learned potential, on a structure that it relaxed and DFT didn't gives the (112) face of Ti₂TaPt₅ (space group No. 123) (slab: large) a MLIP adsorption energy of OH at the MLIP-relaxed geometry, without DFT relaxation of -1.828 eV.
the study of adsorption in HSE06+D4 (starting from r2SCAN+rVV10's structures) gives the (100) surface of Sb2Se2S (space group Pnma) (slab: large) an adsorption energy E_ads of CO calculated using HSE06 with the D4 dispersion correction of -0.20 eV.
r2SCAN predicts that the (111) face of Nb₂Si (space group No. 140) has a specific surface energy of 2.55 J/m^2.
r2SCAN gives the (132) face of Al₇Ti₈NbN₁₆ (space group No. 2) a vacuum work function of 2.63 eV.